Compound & Space group & System & Theory & Remark & Result & measured \\
\hline
Ge$_{4}$SiSn$_{2}$Zr & #6 & - & LDA & - & cell volume per atom 25.9 Å³/atom & - \\
Hg$_{2}$S$_{3}$Sn & #164 & - & PBEsol & - & calculated band-gap energy 0.00 eV & - \\
ordered W$_{0.5}$Mo$_{0.5}$Al$_{5}$ & #149 & - & PBEsol & - & lattice parameter a 4.878 Å; lattice constant c 8.830 Å; mass per unit volume 5.016 g/cm³; average nearest-neighbor distance 2.737 Å; minimum distance from Mo to its nearest neighbors 2.733 Å; longest Mo bond length in the first coordination shell 2.816 Å & - \\
2H-Si$_{0.5}$Ge$_{0.5}$ & - & under biaxial strain of +3% in the (0001) plane & PET-OMat-S (machine-learned potential) & - & strain energy E$_{s}$ 20.95 meV/atom; mean in-plane normal stress in the tension-positive convention 4.798 GPa & - \\
AlB3N4 & Imm2 & at 0.5 GPa & PBE+D3(BJ) & - & longest B bond length in the first coordination shell 1.568 Å; volume change -1.690 % & - \\
Au3CdPb & P3m1 & - & PET-OMAD-S (machine-learned potential) & - & formation energy per atom -0.04 eV/atom & - \\
Y2Co2AlAs & P4mm & on the lattice of La2Co2AlAs & PBE & - & near-Fermi-level density of states (DOS, window half-width ≈ 0.2 eV) 0.868 states/eV per atom; spin polarization near E$_{F}$ 18.57 %; highest spin magnetic moment among all atomic sites 0.610 μ_B & - \\
Fe$_{3}$PdPt$_{3}$ & #146 & - & EAM (force field) & - & bulk elastic modulus 225 GPa & - \\
SnLaSbTe4 & - & sheet & PBE & - & calculated band-gap energy 0.69 eV & - \\
ordered In$_{0.25}$Ga$_{0.75}$As$_{0.5}$Sb$_{0.5}$ & #156 & under biaxial strain of +0.8% in the (0001) plane & PET-MAD-S 1.6 (machine-learned potential) & without LO-TO splitting & highest optical phonon frequency at Γ 250 cm^-1 & - \\
wurtzite magnesium oxide & #186 & - & HSE03 & - & calculated band-gap energy 4.84 eV & MgO (magnesia, Fm-3m): band gap 7.8 eV \\
ordered NbS$_{0.25}$Se$_{1.75}$ & #6 & - & PBE+D3(BJ) & - & mass per unit volume 6.315 g/cm³; average nearest-neighbor distance 2.557 Å; lattice parameter a 5.907 Å; lattice parameter b 3.408 Å; lattice constant c 12.50 Å; lattice angle β of the conventional cell 90.02 deg & - \\